DFT results

Within DFT (PBEsol), the (100) surface of Mg-Ti-Ir-Pt compound MgTiIrPt [I$\bar{4}$m2] (10.3-Å-thick slab) is found to have a density of states N(E) averaged over approximately E$_F$ ± 0.2 eV of 0.774 states/eV per atom.

The (100) surface of ScPdAuAg [I-4m2] (8.0 Å film) was studied in v2-sregTM, where its density of states N(E) averaged over approximately E$_F$ ± 0.2 eV equals 0.774 states/eV per atom.

Within r2SCAN meta-GGA, the (0001) surface of Pt4B [R-3m] (21.0 Å film) is found to have a density of states N(E) averaged over approximately E$_F$ ± 0.2 eV of 0.660 states/eV per atom.

A 2D sheet of LuHCl [R$\bar{3}$m] (N = 2 layers) was studied in r²SCAN+rVV10+SOC, where its density of states N(E) averaged over approximately E$_F$ ± 0.2 eV equals 0.133 states/eV per atom.

The (100) surface of Pt-Pd-Cu compound Pt$_8$PdCu$_2$ [C2/m] (13.4-Å-thick slab) was studied in HISS, where its density of states N(E) averaged over approximately E$_F$ ± 0.2 eV equals 0.696 states/eV per atom.

Within TASK, the (110) surface of Ta-Au-Al compound Ta$_2$AuAl [P4mm] (8.0-Å-thick slab) is found to have a density of states N(E) averaged over approximately E$_F$ ± 0.2 eV of 0.562 states/eV per atom.

Within DFT (PBEsol), the (010) surface of Sc-Mn-Rh compound Sc$_2$MnRh$_3$ [Cmmm] (6.6-Å-thick slab) is found to have a density of states N(E) averaged over approximately E$_F$ ± 0.2 eV of 0.725 states/eV per atom, a spin polarization P close to the Fermi level of 8.59 % and a maximum atom-resolved spin moment of 3.329 μ_B.

Within HSE06 hybrid DFT, the (001) surface of Sr4IrPd [C2/c] (9.6 Å film) is found to have a density of states N(E) averaged over approximately E$_F$ ± 0.2 eV of 0.549 states/eV per atom.

The (101) surface of Ag-Al compound Ag$_2$Al [P4/nmm] (11.1-Å-thick slab) was studied in AM05, where its density of states N(E) averaged over approximately E$_F$ ± 0.2 eV equals 0.348 states/eV per atom.

Within DFT (PBEsol), the (110) surface of Mg-Sc-Cu compound Mg$_2$Sc$_2$Cu [I4/mmm] (4.6-Å-thick slab) is found to have a density of states N(E) averaged over approximately E$_F$ ± 0.2 eV of 0.963 states/eV per atom.

The (101) surface of barium copper oxide (Ba$_3$Cu$_2$O$_6$) [I4/mmm] (3.8-Å-thick slab) was studied in optPBE-vdW, where its density of states N(E) averaged over approximately E$_F$ ± 0.2 eV equals 0.875 states/eV per atom.

Within r²SCAN+SOC, the (10$\bar{1}$0) surface of zirconium palladium selenide (Zr$_6$PdSe$_2$) [P$\bar{6}$2m] (12.9-Å-thick slab) is found to have a density of states N(E) averaged over approximately E$_F$ ± 0.2 eV of 0.917 states/eV per atom.

Within r2SCAN meta-GGA, the (110) surface of Mn-Rh-Ga compound MnRh$_2$Ga [Fm$\bar{3}$m] (4.2-Å-thick slab) (remark: doubtful) is found to have a density of states N(E) averaged over approximately E$_F$ ± 0.2 eV of 0.787 states/eV per atom.

Within HSEsol+SOC, VNiGe [P21/m] is found to have a density of states N(E) averaged over approximately E$_F$ ± 0.2 eV of 0.386 states/eV per atom.

The (101) surface of Ca4Ga2N [I41/amd] (9.3 Å film) was studied in HSE06 hybrid DFT, where its density of states N(E) averaged over approximately E$_F$ ± 0.2 eV equals 0.288 states/eV per atom.

the Ca-Pt-Ga-Sn compound Ca$_3$PtGa$_3$Sn$_2$ [P$\bar{6}$2m] was studied in HSE06 hybrid DFT, where its density of states N(E) averaged over approximately E$_F$ ± 0.2 eV equals 0.247 states/eV per atom.

Within HSE06 hybrid DFT, a slab cut parallel to the (100) plane of tantalum tungsten boride (Ta$_2$WB$_2$) (about 12 Å thick, orientation given in the ordered crystal's axes, with niobium in place of the outermost tantalum) is found to have a density of states N(E) averaged over approximately E$_F$ ± 0.2 eV of 0.345 states/eV per atom.

Within HISS, iron cobalt silicide (FeCoSi) [P$\bar{6}$2m] is found to have a density of states N(E) averaged over approximately E$_F$ ± 0.2 eV of 0.243 states/eV per atom, a spin polarization P close to the Fermi level of -5.24 % and a maximum atom-resolved spin moment of 2.760 μ_B.

barium silver silicide (BaAgSi) [Immm] was studied in DFT (PBEsol), where its density of states N(E) averaged over approximately E$_F$ ± 0.2 eV equals 0.647 states/eV per atom.

The (001) surface of Ti-Mo-Pt compound Ti$_3$MoPt [Cmcm] (6.6-Å-thick slab) was studied in DFT (PBEsol), where its density of states N(E) averaged over approximately E$_F$ ± 0.2 eV equals 0.962 states/eV per atom.

LaRhBN [P4/nmm] was studied in DFT (PBEsol), where its density of states N(E) averaged over approximately E$_F$ ± 0.2 eV equals 0.225 states/eV per atom, its G$_{VRH}$ equals 74.02 GPa, its E$_{VRH}$ equals 195.4 GPa, its elastic tensor component C$_{11}$ equals 245.6 GPa, its elastic tensor component C$_{12}$ equals 148.3 GPa and its elastic tensor component C$_{13}$ equals 131.5 GPa.

A (10-10) film of LuAgSn (about 8 Å thick, with Li for the outermost Ag) was studied in DFT (PBEsol), where its density of states N(E) averaged over approximately E$_F$ ± 0.2 eV equals 0.692 states/eV per atom.

Within DFT-LDA, the (101) surface of scandium nickel aluminum germanide (Sc$_2$NiAl$_4$Ge$_2$) [I4/mmm] (7.8-Å-thick slab) (remark: doubtful) is found to have a density of states N(E) averaged over approximately E$_F$ ± 0.2 eV of 0.472 states/eV per atom.

Within DFT (PBEsol), AuZn5 [P-62m] is found to have a density of states N(E) averaged over approximately E$_F$ ± 0.2 eV of 0.167 states/eV per atom.

Within HSE06 hybrid DFT, the Nb-Mn compound Nb$_8$Mn [I4/mmm] is found to have a density of states N(E) averaged over approximately E$_F$ ± 0.2 eV of 0.964 states/eV per atom.

Within DFT-LDA, the Nb-Co-In compound Nb$_2$Co$_2$In [P4/mbm] is found to have a density of states N(E) averaged over approximately E$_F$ ± 0.2 eV of 0.747 states/eV per atom.

Within r2SCAN meta-GGA, the Ti-Au-Al compound TiAuAl [I4mm] is found to have a density of states N(E) averaged over approximately E$_F$ ± 0.2 eV of 0.498 states/eV per atom and an avg. Fermi velocity v$_F$ of 4.386 10⁵ m/s.

Within rev-vdW-DF2, a 2D sheet of TaNbCSe$_2$ [P3m1] (N = 2 layers) (remark: doubtful) is found to have a density of states N(E) averaged over approximately E$_F$ ± 0.2 eV of 0.227 states/eV per atom.

lanthanum nickel germanide (La$_3$Ni$_2$Ge$_2$) [Immm] was studied in BEEF-vdW, where its density of states N(E) averaged over approximately E$_F$ ± 0.2 eV equals 0.865 states/eV per atom.

Within DFT (PBEsol), Ti$_2$NbCN$_2$ [I4mm] is found to have a density of states N(E) averaged over approximately E$_F$ ± 0.2 eV of 0.312 states/eV per atom.

The (0001) surface of hafnium indium nitride (Hf$_6$In$_2$N) [P$\bar{3}$m1] (5.1-Å-thick slab) was studied in r2SCAN meta-GGA, where its density of states N(E) averaged over approximately E$_F$ ± 0.2 eV equals 1.063 states/eV per atom.

The (100) surface of lanthanum hafnium niobium nitride (LaHfNbN$_3$) [P2$_1$/m] (16.7-Å-thick slab) was studied in r2SCAN meta-GGA, where its density of states N(E) averaged over approximately E$_F$ ± 0.2 eV equals 0.366 states/eV per atom.